Computed values

| Compound | Symmetry | System | Theory | Result |
|---|---|---|---|---|
| TaMnFeAl | F-43m | (100) surface, ending in MnFe over TaAl | DFT (r2SCAN) | E_vac − EF 3.70 eV |
| HfO2 | Pca2_1, no. 29 | B atom occupying a Hf lattice site (B_Hf) | r²SCAN with HSE06 band edges | unpaired electron number in the q = +3 state 0.00; unpaired electron number in the q = +2 state 1; unpaired electron number in the q = +1 state 0.00; unpaired electron number in the q = 0 state 1; unpaired electron number in the q = -1 state 0.00 |